| Formula | Symmetry | Functional | Curie-Weiss temperature ΘCW (4f moments not included) [K] |
|---|---|---|---|
| Ba4ErRu3O12 | Cm, no. 8 | DFT (r2SCAN) | -349 |
| Nd2Tc2O7 | Fd-3m, no. 227 | DFT (r2SCAN) | -273 |